Simulation summary

Ba2Ag4Sn3Bi [P-4m2] / DFT (PBEsol) / volume 26.5 Å³ per atom
CaV2O4 [Pnma] / DFT (r2SCAN) / net moment 0.57 μB per atom
V2MoS8 [Cmm2] / DFT-LDA / calculated band gap 0.00 eV
Li8ZrSnO8 [Amm2] / DFT (r2SCAN) / calculated smallest direct gap 3.922 eV
Au2ZnSiS2Te2 [C2] / rSCAN (remark: doubtful: it includes the strain energy of another functional's geometry) / energy of formation -0.29 eV per atom
ScNiCr2O6 [R3], uniaxial [11-20] strain of -1.2% / DFT (r2SCAN) / density of states within about 0.2 eV of the Fermi level 0.439 states/eV per atom / spin polarisation near the Fermi level 100 % / largest spin moment on one atom 2.643 μB / energy relative to the unstrained cell 0.946 meV/atom / uniaxial stress, positive in tension -2.628 GPa
rutile VO2 [P42/mnm], -0.75% uniaxial strain along [110] / revTPSS / net moment 0.33 μB per atom
CdZn2O3 [I-4m2], at the lattice parameters of MgZn2O3 / GW (G0W0@PBE) / calculated smallest direct gap 1.025 eV